Computed values

| compound | space group | case | method | energy of formation [eV/atom] |
|---|---|---|---|---|
| tetragonal CuAl$_{2}$PTe$_{2}$ | I$\bar{4}$m2, #119 | - | HSE | -0.54 |
| tetragonal YbFe$_{2}$Ge$_{2}$ | I4/mmm, #139 | spin-polarized, FM | r2SCAN+rVV10 | -0.40 |
| monoclinic C$_{5}$H$_{5}$Cl$_{3}$GaN | P2$_{1}$/c, #14 | - | LDA | -0.49 |
| ZnTiGa2 | P4/mmm | - | TM | -0.48 |